monoclinic zinc tungsten technetium nitride (Zn$_{17}$W$_{18}$TcN$_{36}$) (Cm, #8) by r2SCAN meta-GGA (remark: the magnetic order is undecided) -> magnetic moment 0.0 μB/atom
orthorhombic praseodymium ruthenium germanide (Pr$_2$Ru$_3$Ge$_5$) (Ibam, #72) by r2SCAN meta-GGA (remark: 4f moments left out) -> magnetic moment 0.0 μB/atom